DFT results

compound; space group; method; bulk modulus [GPa]
Ra3CaO4 (radium calcium oxide); Cmmm, no. 65; PBEsol; 73
SrZn2InSi (strontium zinc indium silicide); I4mm, no. 107; PBEsol; 61
Na2Ag3Br5; C2/m; MACE-MPA-0 (machine-learned potential); 29
Ag-Cu-Al compound Ag2CuAl9; P-3m1, no. 164; PET-OMat-S (machine-learned potential); 76
Cs2ZnCl2Br2; I4/mmm, no. 139; PET-OMAD-S (machine-learned potential); 17
Zr2SnN; P63/mmc; MACE-MPA-0 (machine-learned potential); 165
Sc-Pt-Cu compound ScPtCu; I4mm, no. 107; PET-OMat-S (machine-learned potential); 120
Hg2Zn3S2Te3; R3m; PBEsol; 52
Na2Li2Zn2Se3S; Cm; PBEsol; 37
ScZnIn; F-43m; HSE12s; 69
Ca3W2O9 (calcium tungsten oxide); R-3m, no. 166; PBEsol; 125
NaBeAs (sodium beryllium arsenide); P-6m2, no. 187; PET-OMAD-S (machine-learned potential); 41